substitutional Ru on the Co sublattice at the Σ9 (221)[1-10] symmetric tilt boundary of CaF2-type CoSi2, substituted for the most compressed Co atom, one solute atom per 1.27 nm² of grain boundary / r²SCAN (remark: not checked against measurements) / segregation energy from a substitutional site in bulk CoSi2 (negative if bound) -0.37 eV
P substituting for Co at the coincidence interface of Si-terminated CoSi2(111) with bcc Ta(110), solute coverage 1 atom per 1.22 nm², 5:8 coincidence cell, 24.7° rotation, Ta strained 0.5% and -1.5% / RPBE (remark: not checked against measurements; an idealized interface, with no sites tried inside the Ta) / segregation energy from a substitutional site in bulk CoSi2 (negative if bound) (most stable site) 0.06 eV